DD-PBE0 on HSE06 geometries run on α-quartz silicon dioxide, sodium interstitial defect, charge 0, spin 1/2, about C1 symmetry, nucleus: Na with 6 O at 2.18 to 2.42 Å, part of the defect, 2.71 Å from the atom with the most spin (remark: this charge is never the stable one) finished: sodium-23 electric quadrupole coupling constant eQV_zz/h = -4.04 MHz, Voronoi atomic spin population ρ = 0.002 electrons